r2SCAN predicts that Cd replacing C (Cd_{C}) in 4H-SiC (4H polytype, hexagonal (h) C site, neutral, 2 unpaired electrons) has an on-site spring constant k_min of cadmium in the most compliant direction of 17.1 eV/Å², an intermediate principal value of the onsite force-constant tensor Φii of the cadmium atom of 17.1 eV/Å² and a Cd self-force constant along the stiffest principal axis of 22.7 eV/Å².